formula & space group & system & functional & remark & result \\
\hline
tetragonal Nb3Si & I-4 & (231)-oriented surface & r²SCAN & - & surface energy 2.46 J/m² \\
monoclinic Cu2HgGeSe3S & Cm & - & HSE & - & formation energy -0.37 eV per atom \\
LaYCu10 & Pmmm & - & r2SCAN, from the optical spectrum & - & plasma energy of the free electrons 4.98 eV \\
tetragonal CuHg2AlS4 & I-42m & - & r²SCAN & - & bulk modulus 70 GPa \\
monoclinic Sr2GaGeP & P21/m & - & r2SCAN+rVV10 & - & formation energy -0.87 eV per atom \\
orthorhombic Tc2Fe3Al3 & Immm & - & phonons alone in PBEsol, with the spins held in order, at 300 K & - & phonon-limited mean free path of electrons at 300 K 2.4 nm; phonon-limited resistivity at 300 K 82.27 μΩ cm \\
tetragonal Sc5SiS4 & I4/m & - & r²SCAN & - & calculated band gap 0.00 eV \\
tetragonal NbMo2O6 & P42/mnm & (110)-oriented surface & r²SCAN & - & ionization energy 5.24 eV \\
langasite-type barium tantalum gallium silicate & - & - & G0W0 with spin-orbit coupling & - & calculated band gap 6.44 eV \\
rhombohedral Sc4S3 & R-3m & - & r²SCAN & - & magnetic moment 0.00 μB per atom \\
Ti6TlBi & Amm2 & - & r²SCAN & - & magnetic moment 0.00 μB per atom \\
tetragonal Fe4Al & I4/m & (121)-oriented surface & r²SCAN & - & work function 4.73 eV \\
monoclinic Ti6C5 & C2/m & - & r²SCAN & - & phonon-limited resistivity at 300 K along the best direction 14.23 μΩ cm \\
CoAsS & Pca21 & - & r2SCAN with the gap of HSE06, with independent particles & - & film's extinction coefficient k at 248 nm 2.78; film's refractive index n at 248 nm 2.69 \\
Mg2HgCdS4 & I-42m & (110) surface & r²SCAN & perhaps lowered by a distortion & surface energy 0.60 J/m² \\
tetragonal TiV2 & I4/mmm & - & GGA-PBEsol & - & shear modulus 37 GPa; Young's modulus 104 GPa \\